{"compound": "rhombohedral ScLaPS", "space_group": "R3m", "method": "GGA-PBEsol", "wavenumber of the lowest-lying optical phonon at the Brillouin zone centre (negative if imaginary) [cm⁻¹]": 146.4, "e-ph resistivity at 300 K (I ∥ ab) [micro-ohm cm]": 16.30, "ρ_c (phonon-limited, 300 K) [micro-ohm cm]": 14.55, "electron-phonon coupling strength λ": 0.252, "average distance an electron travels between collisions at 300 K [nm]": 10.68}
{"compound": "MgPtH4", "space_group": "Immm", "method": "GGA-PBEsol", "wavenumber of the lowest-lying optical phonon at the Brillouin zone centre (negative if imaginary) [cm⁻¹]": 85.20}
{"compound": "hexagonal AgTi6Te2", "space_group": "P-62m", "method": "PET-OMAD-S (machine-learned potential)", "wavenumber of the lowest-lying optical phonon at the Brillouin zone centre (negative if imaginary) [cm⁻¹]": 88.03}
{"compound": "tetragonal Zn3Ca2S4Se", "space_group": "I-4m2", "method": "MACE-MPA-0+D3(BJ) (machine-learned potential)", "wavenumber of the lowest-lying optical phonon at the Brillouin zone centre (negative if imaginary) [cm⁻¹]": -33.75}